First-principles data

r²SCAN run on Pd5LaCaSi2 in P4/mmm, No. 123 finished: colour CIELAB (L*) = 78, colour CIELAB (a*) = 2, colour CIELAB (b*) = -3, colour CIELAB (C*) = 4